First-principles data

## Ag-substituted tetragonal MoSi2(112) (Si-terminated, one Si → Ag, site depth 2.5 Å)
BEEF-vdW on rescaled rev-vdW-DF2 geometries results
remark: the same calculation in rev-vdW-DF2 missed its lab check on pure metals
formation energy of substitutional Ag on the Si site (referenced to the elemental solids): 3.07 eV
impurity segregation energy, E(this site) − E(same site type 4.4 Å deep): -0.14 eV

## Sb in place of one Ti atom 1.0 Å below the Si-terminated C54-TiSi2(111) surface, axes a < b < c, Sb relaxes off the site
RPBE on rescaled rev-vdW-DF2 geometries results
remark: the same calculation in rev-vdW-DF2 missed its lab check on pure metals; the clean surface is partly reconstructed
Sb-on-Ti defect formation energy E_f (chemical potentials: gas-phase SbH3 − 3/2 H2 for Sb, elemental solid for Ti): 0.95 eV
impurity segregation energy, E(this site) − E(same site type 4.7 Å deep): -2.99 eV